DFT results

Nd₄FeOS₆ (P6₃mc); HSE06 (remark: 4f levels left out); calculated Eg: 2.59 eV
MgFe₂O(PO₄)₂ (Pnma); r²SCAN+U; energy above the convex hull: 41 meV/atom; ρ_calc: 3.57 g/cc
PbCdMn₂F₈ (Cmmm); r²SCAN+U; TCW: -6.8 K
CsInH (R3̄m); r²SCAN+rVV10; absorptance averaged over the solar spectrum in the opaque limit: 65 %; visible light transmittance of a 10 nm film: 45 %; bandwidth of hyperbolic dispersion: 0.00 eV; average interband ε₂ between 800 and 2500 nm: 9.2
CaSc2Ga4 (Immm); r2SCAN; shear modulus μ: 37.9 GPa; Young's modulus: 94.9 GPa; negative ratio of transverse to axial strain: 0.25; ρ_calc: 4.67 g/cc; modulus of hydrostatic compression: 56.2 GPa; elastic anisotropy index Aᵁ: 3.5
ZrNi5B2 (Immm); r2SCAN; B0: 238 GPa
Y₄Pt₂Ga₅ (P2/m); r2SCAN; interband ε2 at 3 eV: 10; interband ε2 at 5 eV: 7.3
K₄Er₃TmTe₈ (R3̄m); r²SCAN+rVV10 (remark: 4f levels left out); energy above the convex hull: 0.0 meV/atom; ρ_calc: 5.61 g/cc; SOC-corrected formation energy: -1.621 eV/atom